Computed values

DFT (r2SCAN) gives amorphous Ti47N33O20 (remark: not checked against measurements; a learned potential made the glass) a density of 4.66 g/cm³ and a rough bulk modulus of 180 GPa. r2SCAN+rVV10 predicts that P42/nmc-phase Hf₀.₅Zr₀.₅O₂ whose cation sites are 3.12% Sc and whose anion sites are 1.56% H (stress-free, one quasi-random Zr16Hf15ScO63H cell) has a density (ρ) of 8.114 g/cm^3 and an effective phonon frequency of the polar modes of 185 cm⁻¹. DFT (PBEsol) gives atomic site-swapping disorder in orthorhombic ZrSi₂ in Cmcm, No. 63 (long-range order parameter 0.76, where 1 is ordered and 0 random) (remark: the lattice partly rebuilt itself on relaxing) a D_calc of 4.86 g/cm^3 and a relative volume difference from the pristine crystal with the same number of sites (uncertain by 0.5 percentage points or more) of 3.0 %. rev-vdW-DF2 gives solid Ni(thd)2(C7H18N2) (C7H18N2 has SMILES CN(C)CCCN(C)C) (molecular crystal, space group P21/c, 4 formula units per primitive cell, an ordered model of a disordered crystal) a mass per unit volume of 1.180 g/cm^3 and a length of the crystallographic unique axis of 19.154 Å.